Simulation summary

a free-standing (110) film of 8 cation layers cut from tetragonal (P42/nmc) ZrO2, indexed on a 3.6 × 3.6 × 5.2 Å cell, bare by PBEsol on r²SCAN+rVV10 geometries (remark: not checked against measurements; it may have no barrier to the lower form; only metastable) => γ_surf (mean of both faces) 1.74 J m-2, E_rel (reference: bulk monoclinic P21/c) 437.7 meV per cation, unsigned vacuum potential jump ΔV_vac between opposite faces 0.02 eV
freestanding (010)-oriented HfO2 thin film 6 cation layers thick, cut from the ferroelectric orthorhombic Pca2_1 phase, polar along c, each face carrying 3 H2O per 26 Å² surface cell by PBEsol on r²SCAN+rVV10 geometries (remark: the same calculation in r2SCAN+rVV10 missed its lab check) => γ_surf (mean of both faces, relative to the crystal and free H2O at 0 K) -0.59 J m-2, binding energy per adsorbed H2O relative to the pristine film (negative for favorable binding) -1.371 eV
a free-standing (-111) film of 2 cation layers cut from monoclinic (P21/c) Hf0.5Zr0.5O2, Hf and Zr in alternate planes, in-plane lattice relaxed, with areas as cut, bare by r²SCAN on r²SCAN+rVV10 geometries (remark: not checked against measurements) => γ_surf (mean of both faces) 1.10 J m-2, E_rel (reference: bulk monoclinic P21/c) 757.4 meV per cation, unsigned vacuum potential jump ΔV_vac between opposite faces 0.13 eV
a free-standing (0001) film of 4 cation layers cut from wurtzite (P63mc) ZnO, 2×2 cell, with 2 × (OH⁻ added on the positive face and H⁺ added on the negative face) per 36 Å² cell by r²SCAN+rVV10 (remark: not checked against measurements) => γ_surf (mean of both faces, relative to the crystal and free H2O at 0 K) 0.61 J m-2, energy with respect to bulk wurtzite (P63mc) and gas-phase H2O at 0 K 172.7 meV per cation
β-Ga2O3 film (C2/m phase, (001) orientation, free-standing, 6 cation layers), 12.2 × 3.0 × 5.8 Å cell setting, 2×1 lateral supercell, uptake of 4 HF per 37 Å² of each surface by PBEsol on r²SCAN+rVV10 geometries (remark: not checked against measurements) => γ_surf (mean of both faces, relative to the crystal and free HF at 0 K) -0.96 J m-2, energy relative to the bulk β (C2/m) phase and free HF at 0 K -185.4 meV per cation, binding energy per adsorbed HF relative to the pristine film (negative for favorable binding) -1.380 eV
rhodium monosilicide (101) (Pnma, No. 62), outer planes as cut: Si/Si/Si/Si at depths of 0.0/0.5/1.6/2.0 Å, axes: 5.6 × 3.1 × 6.4 Å by r²SCAN+rVV10//rev-vdW-DF2 (remark: not checked against measurements; the surface reconstructs far from this termination) => γ_surf (at mid-range chemical potentials) 3.03 J m-2
12-cation-layer α-Al2O3(10-10) slab (corundum, R-3c) in vacuum, hkl in the 4.8 × 4.8 × 13.0 Å cell setting, 2 NH3/62 Å² adsorbed on each face by PBEsol on r²SCAN+rVV10 geometries (remark: not checked against measurements) => γ_surf (mean of both faces, relative to the crystal and free NH3 at 0 K) 1.35 J m-2, total energy referenced to the bulk alpha phase (corundum structure, R-3c) and isolated NH3 molecules (T = 0 K) 216.2 meV per cation, binding energy per adsorbed NH3 relative to the pristine film (negative for favorable binding) -1.816 eV